1. K$_4$O$_5$U [P$\bar{1}$]: DFT-r2SCAN (remark: has imaginary modes) electronic part of the relative permittivity (ε$_{el}$) 3.03, refractive index n 1.74, double refraction 0.090, below-gap reflectance 0.073, electronic part of the polarisability (α$_{el}$) 17.3 Å³ per formula unit, wavenumber of the highest-lying longitudinal polar phonon 664 cm-1